Task: estimate the r²SCAN ΔSCF on r²SCAN+rVV10 geometries result for a surface Zn atom (bonded to 3 O, and to F of the adsorbate; 0.1 Å above the adsorbate-free surface's top heavy atom; one of 2 alike) beside the adsorbed product of the step WF6 → WF5* + F* on pristine wurtzite ZnO(10-10) (adsorption density 0.75 nm⁻²) (remark: its lab check passed, but had no case like this; its calibration, in a metal, may not carry over; the product may have lower forms).
Answer: core-level Zn 2p3/2 binding energy (from the vacuum level of the adsorbate-free surface, calibrated to one measured line) 1026.87 eV